First-principles data

Sc4SbBi3 (space group P2/c); r²SCAN; density of states within about 0.4 eV of the Fermi energy: 0.175 states/eV per atom
WP2 (space group C2/m), antimony substitutional on phosphorus (6-fold site), 1 in 24; r²SCAN; density of states within about 0.4 eV of the Fermi energy: 0.314 states/eV per atom
NiPt2Fe5 (space group Pbam), neutral nickel vacancy, 32-atom cell; HISS; density of states within about 0.4 eV of the Fermi energy: 0.256 states/eV per atom; spin polarization around the Fermi energy: -34.54 %; total spin magnetic moment of the cell: 68.61 Bohr magnetons; maximum spin magnetic moment on a single atom: 3.458 Bohr magnetons
Rh2SrO6 (space group P-31m), neutral interstitial oxygen, 27-atom cell; r²SCAN (remark: doubtful); density of states within about 0.4 eV of the Fermi energy: 0.369 states/eV per atom; spin polarization around the Fermi energy: -46.14 %; total spin magnetic moment of the cell: 11.99 Bohr magnetons
MAX-phase GaTa2C; DFT-LDA; density of states within about 0.4 eV of the Fermi energy: 0.358 states/eV per atom
Fe2BaC2 (space group I4/mmm); BLYP; density of states within about 0.4 eV of the Fermi energy: 0.744 states/eV per atom
La2Ir4ZnGe3 (space group P-4m2), neutral N interstitial, 30-atom cell; HSE; density of states within about 0.4 eV of the Fermi energy: 0.386 states/eV per atom
V3Cr4 (space group R-3); r²SCAN; density of states within about 0.4 eV of the Fermi energy: 0.855 states/eV per atom
AuCu3Sn4 (space group P-3m1); HISS; density of states within about 0.4 eV of the Fermi energy: 0.270 states/eV per atom
Zr4AsSe5 (space group C2/m); HSE12s; density of states within about 0.4 eV of the Fermi energy: 0.320 states/eV per atom
BiAgLa2 (space group P4/mmm); GGA-PBEsol; density of states within about 0.4 eV of the Fermi energy: 0.879 states/eV per atom
AlTa4Si (space group I422); HISS; density of states within about 0.4 eV of the Fermi energy: 0.417 states/eV per atom
W5Ta6Ti (space group Immm); HSE; density of states within about 0.4 eV of the Fermi energy: 0.694 states/eV per atom
Ca4PtAu (space group C2/c); r²SCAN; density of states within about 0.4 eV of the Fermi energy: 0.554 states/eV per atom
A15 AuTa3, sodium substitutional on gold, 1 in 8; BEEF-vdW; density of states within about 0.4 eV of the Fermi energy: 1.120 states/eV per atom
Ge3Si11C2 (space group P1), boron substitutional on carbon (next to 4 Si), 1 in 4; GFN1-xTB (tight binding); density of states within about 0.4 eV of the Fermi energy: 0.179 states/eV per atom
ZnCaSr4 (space group P4/mmm); MS-B86bl; density of states within about 0.4 eV of the Fermi energy: 1.069 states/eV per atom
Ti2ZrTe6 (space group P-31m), tantalum substitutional on titanium, 1 in 6; DFT-LDA; density of states within about 0.4 eV of the Fermi energy: 0.527 states/eV per atom
anti-ThCr2Si2-type BiLa2O2; rev-vdW-DF2; density of states within about 0.4 eV of the Fermi energy: 0.171 states/eV per atom
ZnRh2Mg (space group P4/mmm); GGA-PBEsol; density of states within about 0.4 eV of the Fermi energy: 0.864 states/eV per atom
Cs4Ta3BiO12 (space group Im-3m); r²SCAN; density of states within about 0.4 eV of the Fermi energy: 0.483 states/eV per atom
Hf2Ti3Cr2N7 (space group R3m), carbon substitutional on nitrogen (site 2 of 7), 14.3% C; GGA-PBEsol; density of states within about 0.4 eV of the Fermi energy: 0.418 states/eV per atom; spin polarization around the Fermi energy: 14.07 %; total spin magnetic moment of the cell: 4.184 Bohr magnetons; maximum spin magnetic moment on a single atom: 2.091 Bohr magnetons
PtRhFeMg (space group F-43m), nickel substitutional on rhodium, 1 in 8; GGA-PBEsol; density of states within about 0.4 eV of the Fermi energy: 0.874 states/eV per atom; spin polarization around the Fermi energy: -72.25 %; total spin magnetic moment of the cell: 32.12 Bohr magnetons; maximum spin magnetic moment on a single atom: 3.230 Bohr magnetons
Al3Ga2O8 (space group C2/m); GGA-PBEsol; density of states within about 0.4 eV of the Fermi energy: 0.385 states/eV per atom; shear modulus (VRH average): 80.39 GPa; Hill-averaged Young's modulus: 210.1 GPa; Poisson's ratio from the Hill-averaged bulk and shear moduli: 0.307; polycrystalline P-wave velocity: 7.960 km s⁻¹; transverse wave speed cT in a polycrystalline solid: 4.201 km s⁻¹